ωB97M-V//r2SCAN+rVV10 gives the reaction Al(SCH3)* + 2 F* → Al vacancy + AlF2(SCH3)(g) at a top Al atom (originally bonded to 3 F and 3 O) on fluorine-passivated α-Al2O3(0001) with 10.2 fluorine atoms per nm² (reconstructed surface, 1.37 nm² cell) (remark: not checked against measurements; the surface has many rebuilt forms, and lower ones may exist) a ΔE_des of the etch product of 5.39 eV.

HSE06 hybrid DFT gives Sr on Hf's site next to Ti on Hf's site in HfZrO4 [Pc] (polar orthorhombic phase, Hf and Zr in alternate (001) planes, charge -1, spin 1/2, about C1 symmetry, nucleus: Sr with 8 O at 2.33 to 3.02 Å, part of the defect, 2.33 Å from the atom with the most spin) (remark: this charge is never the stable one; the isotropic part lacks core polarization) a ⁸⁷Sr hyperfine principal value A_1 (ordered by increasing magnitude) of -12.6 MHz, a ⁸⁷Sr A-tensor principal component (second largest in magnitude) of -12.7 MHz and a principal HFCC A(⁸⁷Sr), greatest in magnitude of -32.9 MHz.

r2SCAN ΔSCF on r2SCAN+rVV10 geometries gives an F atom (bonded to 3 Ta of the surface; one of 2 alike) of reacted NF3 (split into N (on Ta) and 3 × F (on Ta)) on clean (110) surface of tantalum (surface coverage 0.81 nm⁻²) (remark: its lab check passed, but had no case like this; other products may be lower) a F 1s core-level binding energy relative to E_F (calibrated against one experimental peak) of 685.69 eV.

RPBE ΔSCF on r2SCAN+rVV10 geometries predicts that an F atom (bonded to Ti of the surface) of reacted TaF5 (split into F4Ta (on Si and Ti) and F (on Ti)) on bare (001) surface of C54-TiSi2 (surface coverage 0.64 nm⁻²) (remark: its lab check passed, but had no case like this; the thin slab distorts; the surface is metastable, as it has a lower form; other products may be lower) has a F 1s core-level binding energy relative to E_F (calibrated against one experimental peak) of 683.62 eV.

r2SCAN on r2SCAN+rVV10 geometries predicts that a free-standing (101) slab of polar orthorhombic (Pca21) ZrO2 with 8 cation layers (polar c axis, 3 NH substituting for O per face in a 37 Å² surface cell) (remark: not checked against measurements) has a bulk energy of the parent phase with respect to monoclinic P21/c bulk of 50.0 meV per cation.

r2SCAN meta-GGA predicts that Ir_Sc in cubic scandia [Ia-3] (8a site, CN = 6 (O), d_avg = 2.12 Å) has a minimum Ir–O interatomic distance in charge state -4 of 2.04 angstrom and an Ir off-site displacement, q = -4 of 1.26 angstrom.

HSE06 on r2SCAN geometries predicts that a Ga atom (bonded to 4 O; 3.04 Å from the defect) at an O vacancy (charge 0; the missing O was bonded to 1 In and 2 Ga; nearest metals Ga at 1.6 Å, Ga at 1.8 Å, In at 2.5 Å, Ga at 3.0 Å and Zn at 3.2 Å) in amorphous 1:3:2 indium-gallium-zinc oxide (remark: such values missed their lab check; a learned potential made the glass) has a quadrupole interaction constant C_Q of the ⁷¹Ga nucleus of 19.1 MHz.

r2SCAN meta-GGA predicts that Cu diffusion along the coincidence interface of Ir(111) with O-terminated α-quartz SiO2(0001) (matched at 13:4 surface cells, rotated by 13.9°, SiO2 strained by -0.4% and -0.4%) (remark: this method missed its lab check; an idealized interface) has a migration energy of the Cu–vacancy pair on Ir sites along [-101] of 2.34 eV, a migration energy of the Cu–vacancy pair on Ir sites along [1-21] of 2.34 eV, an activation energy for migration of the Cu interstitial or interstitialcy along [-101] of 0.95 eV and an activation energy for migration of the Cu interstitial or interstitialcy along [1-21] of 0.95 eV.

RPBE on rescaled r2SCAN geometries predicts that the Mg_Ru + O_i defect complex in hexagonal ruthenium (Ru) [P63/mmc] (supercell with 96 lattice sites) (remark: not checked against measurements) has a binding energy of the lowest-energy configuration found (positive = attractive) of 1.017 eV.

HSE06 ΔSCF on r2SCAN+rVV10 geometries predicts that a surface Y atom (bonded to 6 O, and to S of the adsorbate; 1.5 Å below the adsorbate-free surface's top heavy atom) beside reacted EtSH (split into C2H5S (on Y) and H (on O)) on hydroxylated bixbyite Y2O3(111), with 3.1 bridging OH per nm² (coverage 0.52 per nm²) (remark: its lab check passed, but had no case like this; other products may be lower; less sure for a transition metal in a compound) has an Y 3d5/2 BE shift from the substrate signal of 0.65 eV.

r2SCAN+rVV10 gives the reaction ZnEt2 → ZnEt* + Et* (dissociative adsorption) on bare GaN(10-10) (0.99 nm² supercell) (remark: crowded by its periodic images) a zero-point correction to the adsorption energy of the unreacted molecule of -0.01 eV.

r2SCAN + a Boltzmann size-effect model predicts that α-WB [I41/amd] ((001) top surface, current in that plane and perpendicular to [100], single crystal with fully diffuse surfaces) (remark: not checked against measurements; its bulk resistivity comes from a calculation that missed its lab check) has a square-wire resistivity at 295 K and 5 nm linewidth of 31.6 uOhm cm, a square-wire resistivity at 295 K and 10 nm linewidth of 22.3 uOhm cm and a square-wire resistivity at 295 K and 20 nm linewidth of 17.5 uOhm cm.

r2SCAN+rVV10 gives the reaction Sn(NMe2)4 → Sn(NMe2)3* + NMe2* (dissociative adsorption) on bare α-quartz SiO2(0001), closed by siloxane bridges (1.44 nm² surface cell) (remark: not checked against measurements) an adsorption energy of the reactant before it reacts (negative values mean binding) of -0.66 eV.

r2SCAN on HSE06 geometries predicts that Ru_Sn in rutile tin dioxide [P42/mnm] (charge +1, spin 3/2, about D2h symmetry, nucleus: O with 3 Sn at 2.04 to 2.08 Å, 3.79 Å from the atom with the most spin, mean of 4 alike) has a nuclear quadrupole coupling constant of ¹⁷O of 6.49 MHz and a Voronoi atomic spin population ρ of 0.016 electrons.

optB86b-vdW on r2SCAN geometries gives Mn_Mo in orthorhombic dimolybdenum carbide (Mo2C) [Pbcn] (remark: not checked against measurements) a Mn impurity formation energy, referenced to bulk Mn and bulk Mo of 0.51 eV.

r2SCAN meta-GGA predicts that the (100) surface of CdSe [F-43m] (18.4 Å slab, relaxed in the 1×1 cell, cut between atomic planes 1.53 Å apart, with Se outermost on one side and Cd on the other, on the side cut with Se outermost, for the Cd atom 1.48 Å below the outermost atom) (remark: may depend on the slab's thickness) has an outward relaxation relative to the bulk-terminated position of 0.06 angstrom, a displacement parallel to the surface from the ideal bulk site of 0.00 angstrom, a Bader effective charge Q of 0.78 e, a minimum Cd-Se distance of 2.627 angstrom and an on-site magnetic moment m of 0.01 μ_B.